Q: What does r²SCAN+rVV10//rev-vdW-DF2 give for Zr(cyclo[C(CH2)CHCHCHCH])(MeCp) adsorbed on Al-terminated D023-ZrAl3(110) (remark: the same calculation in rev-vdW-DF2 missed its lab check)?
A: The formation energy (against Zr(s), CH4(g) and H2(g)) is 11.76 eV.

Task: estimate the PBEsol on HSE06 geometries result for C on O's site next to Sr on Hf's site in HfZrO4 (Pc) (polar orthorhombic phase, Hf and Zr in alternate (001) planes, charge -1, spin 1/2, on the O site with 2 Hf and 1 Zr at a mean 2.11 Å, about C1 symmetry, nucleus: Zr with 7 O at 2.05 to 2.30 Å, 3.55 Å from the atom with the most spin).
Answer: quadrupole coupling eQVzz/h of ⁹¹Zr -28.9 MHz and net spin on the atom (in its Voronoi cell) 0.010 electrons